DFT results

Within HSE06, the Sc–Sr complex (Sc_Hf–Sr_Hf) in HZO [Pc, #7] (polar orthorhombic phase, Hf and Zr in alternate (001) planes, charge 0, spin 1/2, about C1 symmetry, nucleus: Zr with 7 O at 2.01 to 2.29 Å, 4.04 Å from the atom with the most spin) (remark: a lower, rearranged state exists; the isotropic part is numerically unsure by about 3 MHz; the isotropic part lacks core polarization) is found to have an A(⁹¹Zr) principal value (smallest in magnitude) of -13.7 MHz, an intermediate-magnitude principal value of the ⁹¹Zr hyperfine tensor of -13.9 MHz and a zirconium-91 principal hyperfine coupling (largest in magnitude) of -29.6 MHz.
Within HSE06, a substitutional In impurity at the Zr site in m-zirconia (charge 0, spin 1/2, about C1 symmetry, nucleus: Zr with 7 O at 2.06 to 2.28 Å, 2.13 Å from the atom with the most spin) (remark: a lower, rearranged state exists; the isotropic part is numerically unsure by about 3 MHz; the isotropic part lacks core polarization) is found to have an A(⁹¹Zr) principal value (smallest in magnitude) of 9.24 MHz, an intermediate-magnitude principal value of the ⁹¹Zr hyperfine tensor of 9.80 MHz and a zirconium-91 principal hyperfine coupling (largest in magnitude) of 11.0 MHz.